Computed values

PBE0@PBE predicts that Ge$_{2}$Si (space group I-4m2) has a calculated band gap of 1.57 eV. TPSS gives YAl$_{3}$O$_{6}$ (space group R3) a calculated smallest direct gap of 5.196 eV. HSE06@PBE predicts that Ga$_{2}$Al$_{2}$SiO$_{8}$ (space group Cm) has a calculated band gap of 5.33 eV. PBE+SOC gives CaZnAsI (space group Pmm2) a formation energy of -0.76 eV per atom. DFT-PBEsol predicts that SrCdAsI (space group Pmm2) has a lowest optical phonon at the zone centre (negative if imaginary) of 19.07 cm⁻¹. DFT-PBE predicts that Sc$_{3}$AlO$_{6}$ (space group R3) (with the lattice vectors of AlIn$_{3}$O$_{6}$) (remark: doubtful) has a mean electron effective mass of 3.01 electron masses. DFT-PBEsol gives WCrCuAl$_{5}$ (space group P4/mmm) a calculated band gap of 0.00 eV. DFT-PBEsol gives V$_{2}$STe$_{3}$ (space group P-3m1) (with the lattice vectors of Mo$_{2}$STe$_{3}$) a density of states within about 0.4 eV of the Fermi level of 0.638 states/eV per atom, a spin polarisation near the Fermi level of -16.47 % and a largest spin moment on one atom of 0.997 μB.